First-principles data

According to r2SCAN+rVV10, TaSiSe [P4/nmm] has a formation energy per atom of -0.64 eV atom⁻¹.

At the r2SCAN level, Zn₈RbCsSb₂Te₆O₃₂ [No. 2] shows a formation energy per atom of -1.39 eV atom⁻¹.